DFT results

Rb2HfI6 in P4/mnc | DD-r2SCANH with spin-orbit coupling | excess of the least direct gap over the band gap by DD-r2SCANH 0.00 eV
hexagonal YCl3 in P6_3/m | DD-r2SCANH with spin-orbit coupling | excess of the least direct gap over the band gap by DD-r2SCANH 0.00 eV
cubic Pb2La2O7 in Fd-3m | DD-r2SCANH with spin-orbit coupling | excess of the least direct gap over the band gap by DD-r2SCANH 0.00 eV
tetragonal LiTlC4O4 in I-4 | DD-r2SCANH with spin-orbit coupling | excess of the least direct gap over the band gap by DD-r2SCANH 0.00 eV
rhombohedral perovskite KNbO3 | DD-r2SCANH with spin-orbit coupling | excess of the least direct gap over the band gap by DD-r2SCANH 0.91 eV
orthorhombic RbLiO in Pnma | DD-r2SCANH with spin-orbit coupling | excess of the least direct gap over the band gap by DD-r2SCANH 0.06 eV
MgGeO3 in Pna21 | DD-r2SCANH with spin-orbit coupling | excess of the least direct gap over the band gap by DD-r2SCANH 0.00 eV
rhombohedral Na2PbSnF6 in R3 | DD-r2SCANH with spin-orbit coupling | excess of the least direct gap over the band gap by DD-r2SCANH 0.00 eV
RbB3O5 in P41 | DD-r2SCANH with spin-orbit coupling | excess of the least direct gap over the band gap by DD-r2SCANH 0.00 eV
trigonal WMo2Se4S2 in P3m1 | DD-r2SCANH with spin-orbit coupling | excess of the least direct gap over the band gap by DD-r2SCANH 0.21 eV
monoclinic CsAlS2 in C2/c | DD-r2SCANH with spin-orbit coupling | excess of the least direct gap over the band gap by DD-r2SCANH 0.01 eV
trigonal In2HfCl6 in P-3m1 | DD-r2SCANH with spin-orbit coupling | excess of the least direct gap over the band gap by DD-r2SCANH 0.34 eV
LiBi(CO3)2 in Pmn21 | DD-r2SCANH with spin-orbit coupling | excess of the least direct gap over the band gap by DD-r2SCANH 0.00 eV
Na3Sb2Br9 in C2 | DD-r2SCANH with spin-orbit coupling | excess of the least direct gap over the band gap by DD-r2SCANH 0.03 eV
SrSbO2Cl in Cmcm | DD-r2SCANH with spin-orbit coupling | excess of the least direct gap over the band gap by DD-r2SCANH 0.08 eV
orthorhombic KAlSiTe4 in I222 | DD-r2SCANH with spin-orbit coupling | excess of the least direct gap over the band gap by DD-r2SCANH 0.00 eV